| Crystal | Symmetry | Case | Functional | Result |
|---|---|---|---|---|
| tetragonal Nb$_5$Si$_3$ | #140 | (001) surface, sites: 1 | RPA, on RPBE's structures | adsorption energy of H in the RPA -0.92 eV |
| monoclinic Ag$_2$Al$_2$TeS$_3$ | #5 | - | DFT-r2SCAN | binding energy of a hydrogen-like donor 47.6 meV; orbital radius of a hydrogen-like donor 18.0 Å; static permittivity that screens a point charge 8.4 |
| monoclinic Ag$_2$HgGeTe$_2$Se$_2$ | #5 | - | DFT-HSE06 | calculated least direct gap 0.56 eV; calculated band gap with spin-orbit coupling 0.41 eV |
| GdMg | P4/mmm | (101) surface | DFT-r2SCAN | adsorption energy of whole CH4 in r2SCAN -0.18 eV |